Computed values

compound; symmetry; case; theory; result
orthorhombic Ba2Ge3; Cmcm; -; G0W0@r²SCAN; "lifetime of electrons at 2 eV by G0W0 4.5 fs; inelastic mean free path of electrons at 2 eV by G0W0 2.5 nm; inelastic mean free path of electrons at 5 eV by G0W0 0.8 nm; lifetime of holes at 2 eV by G0W0 4.5 fs; inelastic mean free path of holes at 2 eV by G0W0 0.9 nm"
orthorhombic CdBi2; Pnnm; -; G0W0@r²SCAN; "lifetime of electrons at 2 eV by G0W0 9.1 fs; inelastic mean free path of electrons at 2 eV by G0W0 7.1 nm; inelastic mean free path of electrons at 5 eV by G0W0 1.7 nm; lifetime of holes at 2 eV by G0W0 6.5 fs; inelastic mean free path of holes at 2 eV by G0W0 4.6 nm"
Ti3Al; P63/mmc; -; G0W0@r²SCAN; "lifetime of electrons at 2 eV by G0W0 3.85 fs; inelastic mean free path of electrons at 2 eV by G0W0 0.9 nm; inelastic mean free path of electrons at 5 eV by G0W0 0.3 nm; lifetime of holes at 2 eV by G0W0 2.6 fs; inelastic mean free path of holes at 2 eV by G0W0 0.6 nm"
Y2Se; R-3m; start: r²SCAN; G0W0@r²SCAN; "lifetime of electrons at 2 eV by G0W0 3.11 fs; inelastic mean free path of electrons at 2 eV by G0W0 1.1 nm; lifetime of holes at 2 eV by G0W0 2.3 fs; inelastic mean free path of holes at 2 eV by G0W0 0.7 nm; inelastic mean free path of electrons at 5 eV by G0W0 0.4 nm"
B32 lithium aluminide; -; -; G0W0@r²SCAN; "lifetime of electrons at 2 eV by G0W0 7.8 fs; inelastic mean free path of electrons at 2 eV by G0W0 9.3 nm; inelastic mean free path of electrons at 5 eV by G0W0 2.3 nm; lifetime of holes at 2 eV by G0W0 11.9 fs; inelastic mean free path of holes at 2 eV by G0W0 10.8 nm"
rhombohedral In3Se4; R-3m; -; G0W0@r²SCAN; "lifetime of electrons at 2 eV by G0W0 4.2 fs; inelastic mean free path of electrons at 2 eV by G0W0 1.5 nm; inelastic mean free path of electrons at 5 eV by G0W0 1.1 nm; lifetime of holes at 2 eV by G0W0 17.1 fs; inelastic mean free path of holes at 2 eV by G0W0 6.06 nm"
tetragonal Pd5ZnP; P4/mmm; -; G0W0@r²SCAN; "lifetime of electrons at 2 eV by G0W0 12.8 fs; inelastic mean free path of electrons at 2 eV by G0W0 8.8 nm; inelastic mean free path of electrons at 5 eV by G0W0 2.41 nm; lifetime of holes at 2 eV by G0W0 5.3 fs; inelastic mean free path of holes at 2 eV by G0W0 1.2 nm"
orthorhombic CaNiIn2; Cmcm; -; G0W0@r²SCAN; "lifetime of electrons at 2 eV by G0W0 8.8 fs; inelastic mean free path of electrons at 2 eV by G0W0 3.8 nm; inelastic mean free path of electrons at 5 eV by G0W0 0.6 nm; lifetime of holes at 2 eV by G0W0 3.7 fs; inelastic mean free path of holes at 2 eV by G0W0 0.6 nm"